Computed values

MACE-MPA-0 (machine-learned potential) predicts that IrPtO4 (Cmmm) (-1% uniaxial strain along [100]) has a total energy per atom referenced to zero strain of 1.014 meV per atom and a uniaxial normal stress (compression negative) of -2.930 GPa.
LAK predicts that ordered InP0.5As0.25Sb0.25 (R3m) (+0.8% biaxial strain in the (0001) plane) has a total energy per atom referenced to zero strain of 1.208 meV per atom and a ⟨σ∥⟩ (tension positive) of 0.900 GPa.
PET-OMat-S (machine-learned potential) gives zircon-type ZrSiO4 (+1.5% biaxial strain in the (001) plane) a total energy per atom referenced to zero strain of 5.023 meV per atom and a ⟨σ∥⟩ (tension positive) of 4.621 GPa.
PET-OMat-S (machine-learned potential) gives ordered CdS0.5Se0.25Te0.25 (Cm) (-2% biaxial strain in the (001) plane) a total energy per atom referenced to zero strain of 4.607 meV per atom and a ⟨σ∥⟩ (tension positive) of -1.284 GPa.
SevenNet-0 (machine-learned potential) gives 10H-ZnS (P63mc) (+1% biaxial strain in the (10-10) plane) a total energy per atom referenced to zero strain of 1.552 meV per atom and a ⟨σ∥⟩ (tension positive) of 1.218 GPa.
GFN1-xTB (tight binding) predicts that 4H-Ge (P63/mmc) (+2.4% biaxial strain in the (0001) plane) has a total energy per atom referenced to zero strain of 11.40 meV per atom and a ⟨σ∥⟩ (tension positive) of 2.877 GPa.
PET-MAD-S 1.6+D3(BJ) (machine-learned potential) gives In3Ga2Sb5 (Cm) (+2.4% uniaxial strain along [100]) a total energy per atom referenced to zero strain of 4.172 meV per atom and a uniaxial normal stress (compression negative) of 1.757 GPa.
r2SCAN+D3(BJ) predicts that tetragonal BiOBr (P4/nmm) (-0.75% uniaxial strain along [100]) has a total energy per atom referenced to zero strain of 0.350 meV per atom and a uniaxial normal stress (compression negative) of -0.678 GPa.
PBE+D3(BJ) gives PtS2 (P-3m1) (+2% biaxial strain in the (0001) plane, other dimensions held) a total energy per atom referenced to zero strain of 12.02 meV per atom and a ⟨σ∥⟩ (tension positive) of 5.464 GPa.
MACE-MPA-0 (machine-learned potential) predicts that Ni3TeO6 (R3) (-3% biaxial strain in the (0001) plane, other dimensions held) has a total energy per atom referenced to zero strain of 29.57 meV per atom and a ⟨σ∥⟩ (tension positive) of -16.13 GPa.
PET-OMat-S (machine-learned potential) gives HfNbN2 (C2/m) (+1.2% uniaxial strain along [100]) a total energy per atom referenced to zero strain of 1.817 meV per atom and a uniaxial normal stress (compression negative) of 4.346 GPa.
PBEsol predicts that ordered InGa0.5Al0.5O3 (Cm) (-1% biaxial strain in the (001) plane) has a total energy per atom referenced to zero strain of 1.872 meV per atom and a ⟨σ∥⟩ (tension positive) of -2.239 GPa.